Simulation summary

- MoN (10-10) on a GaP (110) substrate: r²SCAN+rVV10 minimum distance across the interface d_min 1.95 angstrom, interface dipole Δ 0.380 eV
- Ni3Se2 (10-11) on a WSe2 (0001) substrate: r²SCAN+rVV10 minimum distance across the interface d_min 3.19 angstrom, interface dipole Δ 0.0748 eV
- Nb (110) on an OsP2 (101) substrate: r²SCAN+rVV10 minimum distance across the interface d_min 2.43 angstrom, interface dipole Δ -0.133 eV
- P63/mmc Hf(10-10) on Pnma Rb2ZnCl4(011): r²SCAN+rVV10 minimum distance across the interface d_min 2.58 angstrom, interface dipole Δ -0.256 eV